{"compound": "tetragonal C20H36BrCuN4", "space_group": "I-4m2", "method": "HSE06", "computed energy gap [eV]": 4.7}
{"compound": "cubic AlCr2Te4", "space_group": "Fd-3m", "method": "HSE06", "computed energy gap [eV]": 0.0}
{"compound": "rhombohedral AgNiF6", "space_group": "R-3", "method": "HSE06", "computed energy gap [eV]": 0.8}
{"compound": "monoclinic Na3Li2ReO6", "space_group": "C2/m", "method": "HSE06", "computed energy gap [eV]": 3.7}
{"compound": "GaCrSe3", "space_group": "Cmc21", "method": "HSE06", "computed energy gap [eV]": 1.5}
{"compound": "orthorhombic Rb2LiAsS4", "space_group": "Fddd", "method": "HSE06", "computed energy gap [eV]": 3.2}
{"compound": "tetragonal K5AgO2S", "space_group": "P4/mmm", "method": "HSE06", "computed energy gap [eV]": 2.9}
{"compound": "CuFeAlS4", "space_group": "P4122", "method": "r2SCAN", "computed energy gap [eV]": 0.0}
{"compound": "monoclinic Ag4Se2S", "space_group": "C2/m", "method": "HSE06", "computed energy gap [eV]": 0.0}
{"compound": "monoclinic PdF2", "space_group": "P2_1/c", "method": "HSE06", "computed energy gap [eV]": 2.9}
{"compound": "orthorhombic Rb3Ag2Cl5", "space_group": "Immm", "method": "HSE06", "computed energy gap [eV]": 3.6}
{"compound": "trigonal AcAlIrO6", "space_group": "P312", "method": "HSE06", "computed energy gap [eV]": 1.9}